With transition-state theory on PBE0-D3(BJ)//ωB97M-V, we obtain for the gas-phase reaction Ti(vinyl)Cl3 → TiHCl3 + C2H2 (remark: not checked against measurements; the saddle lies below the separated products) a log10 of the high-pressure rate constant in s⁻¹ (200 °C) of -8.4, a log10 of the high-pressure rate constant in s⁻¹ (300 °C) of -4.6 and a log10 of the high-pressure rate constant in s⁻¹ (400 °C) of -1.9.

With r2SCAN meta-GGA, we obtain for Al_Ga with added F near the a-Al2O3/a-InGaZnO4 interface (2.2 Å into the amorphous InGaZnO4 from interface 1) (remark: one site in one model; includes a wider rearrangement of the stack; not checked against measurements) a binding energy (positive if bound) relative to a free F atom (charge +1 before and after) of 2.63 eV and a binding energy (positive if bound) relative to a free F atom (Fermi level at the VBM of amorphous InGaZnO4) of 1.77 eV.